Q: What does RPBE//rev-vdW-DF2 give for an adlayer of TiCp on Si-terminated TiSi(210) (axes b < c < a) (A = 0.97 nm²) (remark: not checked against measurements)?
A: The mean formation energy per adsorbate (1.0 per nm², against Ti(s), CH4(g) and H2(g)) is 5.50 eV, the mean formation energy per adsorbate (2.1 per nm², against Ti(s), CH4(g) and H2(g)) is 5.68 eV and the mean formation energy per adsorbate (4.1 per nm², against Ti(s), CH4(g) and H2(g)) is 5.94 eV.

Q: What does RPBE//rev-vdW-DF2 give for an adsorbed layer of SiF on Si-terminated C54-TiSi2(111) (A = 1.36 nm²) (remark: not checked against measurements; at best metastable in rev-vdW-DF2)?
A: The mean formation energy per adsorbate (5.9 per nm², against HF(g), SiH4(g) and H2(g)) is -1.02 eV.

Q: What does r2SCAN+rVV10//rev-vdW-DF2 give for F-covered IrAl(110) surface with Al/Ir termination (atomic F adlayer) (A = 1.02 nm²) (remark: not checked against measurements)?
A: The mean formation energy per adsorbate (1.0 per nm², against F2(g)) is -3.42 eV.

Task: estimate the r2SCAN+rVV10//rev-vdW-DF2 result for SiH overlayer on CoSi(100) with both Co and Si exposed (A = 1.17 nm²) (remark: not checked against measurements; a forced packing, past saturation; the slab's lower magnetic state isn't used).
Answer: mean formation energy per adsorbate (15.4 per nm², against SiH4(g) and H2(g)) -0.16 eV